Calculated properties

crystal; method; remark; energy of the defect at the boundary minus that of the same defect in bulk NiAl [eV]
diffusion of the interstitial N along the Σ9 (221)[1-10] symmetric tilt grain boundary in CsCl-type NiAl; r2SCAN meta-GGA; not checked against measurements; -1.35